{"compound": "HgGa4As4Se", "space_group": "R3m", "system": "+1.2% uniaxial strain along [1-100]", "method": "GGA-PBEsol", "ΔE vs. the undeformed cell [meV/atom]": 0.896, "σ (uniaxial, tension positive) [GPa]": 1.086}
{"compound": "C10H8Br2Cl2N2Pt", "space_group": "P-1", "method": "r2SCANh", "computed smallest direct gap [eV]": 3.116}
{"compound": "C14H4Te12", "space_group": "P-1", "method": "r2SCAN+rVV10", "V/N [Å3/atom]": 20.7}
{"compound": "HfZrW2Si2", "space_group": "Amm2", "method": "MACE-MPA-0 (machine-learned potential)", "V/N [Å3/atom]": 16.6}